DFT results

Within HSE06 ΔSCF on r2SCAN+rVV10 geometries, an I atom (bonded to Hf) of intact adsorbed HfI4 on bare anatase TiO2(101) (coverage 0.86 per nm²) (remark: not checked against measurements) is found to have a core-level I 3d5/2 binding-energy shift (relative to I bonded to Hf in gaseous HfI4) of -2.64 eV. An I atom (bonded to 2 Ga of the surface) of reacted SiH2I2 (split into SiH2 (on O) and 2 × I (on Ga)) on bare β-Ga2O3(010) (coverage 0.73 per nm²) was studied in r2SCAN ΔSCF on r2SCAN+rVV10 geometries (remark: not checked against measurements; the surface is metastable, as it has a lower form; other products may be lower), where its core-level I 3d5/2 binding-energy shift (relative to I bonded to Si in gaseous SiH2I2) equals -0.48 eV, its initial-state part of the I 3d5/2 shift (relative to I bonded to Si in gaseous SiH2I2) equals 0.96 eV and its final-state (screening) part of the I 3d5/2 shift (relative to I bonded to Si in gaseous SiH2I2) equals -1.44 eV.